{"formula": "monoclinic hafnium dioxide", "sg": "P21/c", "case": "P dopant on a Hf site, charge -1, C1 symmetry", "xc": "HSE06 at r2SCAN's lattice", "mean P–O distance (defect P to 3 O neighbours) [Å]": 1.660}
{"formula": "quartz (silicon dioxide)", "sg": "P3221", "case": "complex formed by a P dopant on a Si site and a S dopant on an O site, charge -1, C1 symmetry", "xc": "PBEsol at r2SCAN's lattice", "remark": "further local modes may be missing", "mean P–O distance (defect P to 3 O neighbours) [Å]": 1.675}